Computed values

r²SCAN predicts that Al₂F₃H₃ in P1, triclinic (temperature: 300) has a κph ∥ c (300 K, BTE, r2SCAN) of 20.68 W m⁻¹ K⁻¹.
r2SCAN+rVV10 predicts that Re₂S₃Se in P1̄, triclinic (temperature: 300) has a κph ∥ c (300 K, BTE, r2SCAN) of 8.68 W m⁻¹ K⁻¹.
r²SCAN gives Al₅Ga₃O₁₂ in R3, rhombohedral (temperature: 300) a κph ∥ c (300 K, BTE, r2SCAN) of 15.62 W m⁻¹ K⁻¹.
r2SCAN+D4 gives GaSSi in R3̄m, rhombohedral (temperature: 300) a κph ∥ c (300 K, BTE, r2SCAN) of 2.90 W m⁻¹ K⁻¹.
r²SCAN gives GaSbO₄ (gallium antimonate) in Cmmm, orthorhombic (temperature: 300) a κph ∥ c (300 K, BTE, r2SCAN) of 44.62 W m⁻¹ K⁻¹.
r²SCAN predicts that CuAu-ordered AlAs₂Ga in P4̄m2, tetragonal (temperature: 300) has a κph ∥ c (300 K, BTE, r2SCAN) of 38.72 W m⁻¹ K⁻¹. When Al0.5Ga0.5As (alloy, F-43m) is measured, the thermal conductivity is 11 W/(m K) (alloy).
r²SCAN gives B3 zinc oxide (temperature: 300, grain: 20) a κph ∥ c (300 K, BTE, r2SCAN) of 53.00 W m⁻¹ K⁻¹. In the lab, ZnO (P63mc) shows a thermal conductivity of 54 W/(m K) (single crystal, along c, 300 K).
r2SCAN+rVV10 gives As₂Cd₂Mg in I4₁/acd, tetragonal (temperature: 300) a κph ∥ c (300 K, BTE, r2SCAN) of 0.82 W m⁻¹ K⁻¹.
r²SCAN predicts that AsInSe₃Zn₃ in Pmm2, orthorhombic (temperature: 300) has a κph ∥ c (300 K, BTE, r2SCAN) of 9.72 W m⁻¹ K⁻¹.
r²SCAN predicts that MgO₄Sc₂ in Fd3̄m, cubic (temperature: 300) has a κph ∥ c (300 K, BTE, r2SCAN) of 23.03 W m⁻¹ K⁻¹.
r²SCAN gives In2SiTe in I-42d (temperature: 300) a κph ∥ c (300 K, BTE, r2SCAN) of 5.64 W m⁻¹ K⁻¹.
r2SCAN+rVV10 gives AsB₂P in P4̄m2, tetragonal (temperature: 300) a κph ∥ c (300 K, BTE, r2SCAN) of 352.99 W m⁻¹ K⁻¹ and a relative increase in κph at T = 300 K with all elements monoisotopic (r²SCAN including dispersion forces) of 7.2 %.